At the LAK on r2SCAN geometries level, an O atom (bonded to 2 In and 1 Ga at 1.92 to 2.12 Å) in a-InGaZnO$_4$ cooled at a rate of 270 × 10¹² K/s (no defects, quench #7) (remark: such values missed their lab check; a learned potential made the glass) shows a quadrupole coupling C_Q of ¹⁷O of -3.59 MHz.